transition-state theory on ωB97M-V//r2SCAN+rVV10 predicts that the reaction [C4H9O3P]H* + HfI4 → [C4H9O3P]HfI3* + HI at a full inhibitor layer of butylphosphonic acid (bound by BuPO3H2 + OH* → PC4H10O3* + H2O; 3.4 per nm²) on amorphous SiO2 surface with an OH density of 4.1 nm⁻² (A = 1.45 nm², P = 10 Pa) (remark: not checked against measurements; one patch of a glass that a learned potential made; the slab has a lower form; with estimated vibrations) has an Arrhenius activation energy for reaction from the adsorbed state (250 °C) of 0.37 eV, a log10(k/s⁻¹) from the adsorbed state at 250 °C of 9.6 and a base-10 logarithm of the reactive sticking coefficient, 250 °C of 0.0.